Calculated properties

| Formula | Case | Theory | Remark | Mixing enthalpy ΔH_mix with respect to Na2ReI6 and Na2ReBr6 in the same 2D structure [meV/atom] |
|---|---|---|---|---|
| Na2ReIBr5 | sheet | r2SCAN meta-GGA | doubtful: it includes the strain energy of another functional's geometry | 1.662 |